Q: What does HSE06 give for rhombohedral MgCd₄S₄Se in R3m, no. 160?
A: The calculated minimum vertical band gap is 1.845 eV.

Task: estimate the optB86b-vdW result for trigonal WVSe₂Te₂ in P3m1, no. 156 (on the lattice of TaWSe2Te2).
Answer: D(E) averaged from about 0.2 eV below to about 0.2 eV above EF 0.235 states/eV per atom, spin polarization around the Fermi energy -61.25 % and highest spin moment of any atom 0.862 μ_B

Task: estimate the AM05 result for half-Heusler AlLiGe.
Answer: heat of formation -0.25 eV/atom

Task: estimate the r2SCAN+rVV10+SOC result for rhombohedral Zr₃Si₄C₇ in R3m, no. 160.
Answer: hole effective mass mh* harmonically averaged over directions 1.618 mₑ

Task: estimate the r²SCAN result for cinnabar (HgS) (remark: doubtful: two programs disagree under PBEsol).
Answer: calculated minimum vertical band gap 1.903 eV
When it is measured, the band gap is 2.1 eV (red HgS).

Task: estimate the r²SCAN result for tetragonal Au₄Ta in I4/m, no. 87.
Answer: crystal density 18.60 g/cm3, average nearest-neighbor distance 2.832 angstrom, unit-cell parameter a 6.390 angstrom, cell length c 4.237 angstrom and average nearest-neighbor distance at the 12-coordinate Ta site 2.889 angstrom

Task: estimate the PET-OMat-S (machine-learned potential) result for triclinic AuTiCl₆ in P1̄, no. 2 (remark: doubtful: it includes the strain energy of another functional's geometry).
Answer: heat of formation -1.17 eV/atom

Task: estimate the r²SCAN result for Ca4La4IrRu in I4/mmm.
Answer: cell volume per atom 36.6 Å3/atom

Q: What does HSE06 give for trigonal NbTaHfC₃ in P3̄m1, no. 164?
A: The bulk modulus B0 is 309 GPa.

Q: What does r2SCAN+SOC give for trigonal RbCsTeF₆ in P3, no. 143 (+1% biaxial strain in the (0001) plane, other dimensions held)?
A: The strain-induced change in total energy is 0.697 meV/atom and the average in-plane stress (tensile positive) is 0.581 GPa.

Task: estimate the r²SCAN result for orthorhombic MoTiSi in Ima2, no. 46.
Answer: D(E) averaged from about 0.2 eV below to about 0.2 eV above EF 0.639 states/eV per atom, ħω_p (directional average) 2.405 eV and orientation-averaged ρλ product 24.56 10⁻¹⁶ Ω m²

Q: What does r²SCAN give for tetragonal AuAsO₄ in I4̄, no. 82?
A: The electron effective mass m* is 2.05 mₑ.